Simulation summary

| Crystal | Symmetry | Method | Result |
|---|---|---|---|
| ZrTa$_{2}$Zn | P4mm, No. 99 | r²SCAN | density 11.78 g/cm³; energy above competing phases 70 meV/atom; cohesive energy 5.86 eV/atom; states at Fermi level 0.86 per eV per atom |
| TiTe | P6$_{3}$/mmc, No. 194 | r2SCAN+rVV10 | largest atomic moment 1.27 μB; magnetisation 0.00 T; size of the spin polarisation at Fermi level 0.00 %; lead of parallel spins over the best other order -91 meV per magnetic atom |